Bi replacing Mg in BaMgH4 [Cmcm, No. 63] (1 in 8) was studied in mBEEF (remark: doubtful: it includes the strain energy of another functional's geometry), where its ΔE_sub equals 3.87 eV. In replacing Ge in Sr2Pt3Al4Ge [P-4m2, No. 115] (1 in 4) was studied in DFT-r2SCAN (remark: doubtful), where its ΔE_sub equals 0.20 eV. Within DFT-r2SCAN, Ge replacing As in Ti4N2AsSb [P-6m2, No. 187] (1 in 4) is found to have a ΔE_sub of 0.92 eV. Cu substituting for Ga in chalcopyrite AgGaSe2 [I-42d] (1 in 8) was studied in PBEsol+D3(BJ) (remark: doubtful: it includes the strain energy of another functional's geometry), where its ΔE_sub equals 2.31 eV.